First-principles data

We ran r²SCAN+rVV10 with HSE06 band edges on the SnSe₂(0001) (P3̄m1)/WSe₂(0001) (P6₃/mmc) interface and found that its valence band offset (film relative to the substrate) is -1.00 eV and its conduction band offset (film relative to the substrate) is -1.15 eV.
When the Li₂S(111) (Fm3̄m)/GaAs(111)A (F4̄3m) interface, lattice match 3 is calculated with r²SCAN+rVV10 with HSE06 band edges, the valence band offset (film relative to the substrate) is -2.19 eV and the conduction band offset (film relative to the substrate) is 0.833 eV.